With PBEsol on rescaled r2SCAN geometries, we obtain for an unsupported nanowire of diameter 0.77 nm with its axis along [111], made of elemental silver (Ag) in Fm-3m, no. 225 (19 atoms per repeat, 300 K, current along the wire) (remark: not checked against measurements) a conductance in the ballistic limit (Fermi energy shifted by -0.2 eV) of 5.85 G₀, a conductance in the ballistic limit (Fermi energy shifted by -0.1 eV) of 5.97 G₀, a conductance in the ballistic limit (Fermi energy shifted by +0.1 eV) of 4.76 G₀ and a conductance in the ballistic limit (Fermi energy shifted by +0.2 eV) of 4.02 G₀.
With r2SCAN on HSE06 geometries, we obtain for V_O–Al_Ti in rutile titania in P4_2/mnm, no. 136 (charge 0, spin 1/2, about C1 symmetry) a net unpaired spin on all aluminum atoms combined of 0.00 electrons, a net unpaired spin on all oxygen atoms combined of 0.02 electrons and a net unpaired spin on all titanium atoms combined of 0.97 electrons.
With r2SCAN meta-GGA, we obtain for an O atom (bonded to 2 In, 1 Ga and 1 Zn; to 1 In, 1 Ga and 1 Zn without the defect; 2.85 Å from the defect) at interstitial H (charge -1; as H on metal; nearest metals Zn at 1.6 Å, Zn at 1.8 Å, Ga at 3.0 Å, Zn at 3.4 Å and Zn at 3.4 Å) in amorphous InGaZnO4 (cooled at 3 K/ps) (remark: such values missed their lab check; a learned potential made the glass; usually not the lowest form at this charge; includes a lasting rearrangement of the glass) a NQCC C_Q for ¹⁷O of 2.38 MHz and a η (EFG) of 0.26.
Calculations on Al(C2H5)2(ads) on CoAl(110) with Al/Co termination with rev-vdW-DF2 yield a q_ads (Bader) of 0.62 e, an adsorbate-induced work function change, one adsorbate per 0.91 nm² of -0.61 eV and a highest adsorbate normal-mode frequency (harmonic approximation) of 2982 1/cm.
Calculations on an O atom (bonded to 1 In and 2 Ga at 1.83 to 2.22 Å) in amorphous In-Ga mixed oxide with a molar In-to-Ga ratio of 3:1 (defect-free, quenched sample 1) with LAK on r2SCAN geometries (remark: such values missed their lab check; a learned potential made the glass) yield a NQCC C_Q for ¹⁷O of 5.89 MHz.
With ωB97M-V/C-PCM//B3LYP-D4, we obtain for the aqueous oxidation of the Ge-Si bond of GeH2-Si on an edge of a ten-atom cage cut from silicon and capped with H, as on a (100) face, with Si elsewhere (a cluster model of SiGe) by HO2⁻ (3 further explicit waters, etchant at 1 mol/L, multistep oxidation) (remark: this method missed its lab check) a ΔG(separated reactants → reactant complex) at 25 °C of 32.3 kJ/mol, a Gibbs free energy of the first transition state (Si-O bond formation) relative to the separated reactants at 25 °C of 34.8 kJ/mol, a Gibbs energy of the uncleaved intermediate referenced to infinitely separated reactants at 25 °C of 1.8 kJ/mol, a Gibbs energy of the second transition state relative to the separated reactants (Ge-O forms, Ge-Si breaks and O-O breaks, 25 °C) of 44.6 kJ/mol and a Gibbs energy ΔG of the post-reactive complex relative to the reactants at infinite separation (25 °C) of -385.0 kJ/mol.
With scalar-relativistic r2SCAN, we obtain for a pair of neutral Si and V atoms in vacuum (lowest electronic state found) a gap from the lowest to the next electron configuration found with the atoms 0.15 Å apart of 0.34 eV, a gap from the lowest to the next electron configuration found with the atoms 0.2 Å apart of 0.19 eV, a gap from the lowest to the next electron configuration found with the atoms 0.3 Å apart of 0.54 eV, a gap from the lowest to the next electron configuration found with the atoms 0.35 Å apart of 0.19 eV, a gap from the lowest to the next electron configuration found with the atoms 0.4 Å apart of 0.36 eV and a gap from the lowest to the next electron configuration found with the atoms 0.45 Å apart of 0.75 eV.
Calculations on the reaction CHC* → CH* + C* on Hf/N-terminated HfN(100) with harmonic transition-state theory on RPBE//rev-vdW-DF2 (remark: the program warned about an electronic state) yield a log10(k_1/s⁻¹), forward step, T = 200 °C of -18.3, a log10(k_1/s⁻¹), forward step, T = 300 °C of -12.9, a log10(k_1/s⁻¹), forward step, T = 400 °C of -9.1 and a log10 of the reverse reaction rate per site in s⁻¹ at unit coverages and 300 °C of 4.2.